| compound | symmetry | functional | calculated band gap [eV] |
|---|---|---|---|
| tetragonal MnPt3Zn2 | P4/mmm | DFT (r2SCAN) | 0.00 |
| Li2ZnSiO4 | P21/c | DFT (r2SCAN) | 4.58 |
| triclinic BaCuF6 | P-1 | DFT (r2SCAN) | 0.38 |
| triclinic C24H26O6S2 | P-1 | hybrid DFT (HSE06) | 3.69 |
| hexagonal NbSe4Sn2Ta | P-6m2 | hybrid DFT (HSE06) | 0.00 |
| hexagonal CaY2Zn6 | P6/mmm | DFT (r2SCAN) | 0.00 |
| triclinic CoLiO7P2 | P1 | hybrid DFT (HSE06) | 2.99 |
| Sr2LuCrO6 | C2/m | hybrid DFT (HSE06) | 1.53 |
| orthorhombic FeMnO8P2 | Pmc2_1 | r2SCAN+U | 1.49 |
| trigonal Cl6KVY | P-31c | hybrid DFT (HSE06) | 4.16 |
| rhombohedral F6RhSr | R-3 | hybrid DFT (HSE06) | 2.28 |
| α-BeI2 | Ibam | r2SCAN+rVV10 | 4.21 |
| monoclinic C17H15BrO | C2 | hybrid DFT (HSE06) | 4.81 |
| orthorhombic Ag2Se2SnTe | Cmc2_1 | hybrid DFT (HSE06) | 0.75 |
| triclinic CeHf7O16 | P1 | hybrid DFT (HSE06) | 3.68 |
| monoclinic AsSe4U | P2/m | hybrid DFT (HSE06) | 1.48 |
| triclinic Zn3(AsO4)2·4H2O | P-1 | GW (G0W0@r2SCAN) | 6.35 |
| CeHgV2O8 | I-4m2 | hybrid DFT (HSE06) | 3.17 |
| CaCu2SiSe4 | I-42m | hybrid DFT (HSE06) | 2.32 |
| orthorhombic As2Ni6Sb4Sr3 | Immm | hybrid DFT (HSE06) | 0.00 |
| orthorhombic AsF2K5S4 | Amm2 | hybrid DFT (HSE06) | 3.18 |
| orthorhombic CrFO | Pmmn | hybrid DFT (HSE06) | 4.08 |
| LuMnF5 | C2/c | hybrid DFT (HSE06) | 5.40 |
| rhombohedral Ca3Hf3N8W | R-3m | hybrid DFT (HSE06) | 1.36 |
| RbUTeSe | R3m | r2SCAN+rVV10 | 0.21 |
| trigonal Ac3N6P2Y | P-3m1 | DFT (r2SCAN) | 1.50 |
| KNpS2 | R-3m | hybrid DFT (HSE06) | 1.36 |
| hexagonal MoSe2Te6W3 | P-6m2 | hybrid DFT (HSE06) | 0.63 |
| monoclinic F12ThZr2 | C2/m | hybrid DFT (HSE06) | 8.09 |
| Rb4BiPu3O12 | I4/mmm | hybrid DFT (HSE06) | 1.98 |
| triclinic AgCa2O6Te | P1 | DFT (r2SCAN) | 0.75 |
| trigonal BiF6LiMn | P-31c | hybrid DFT (HSE06) | 4.87 |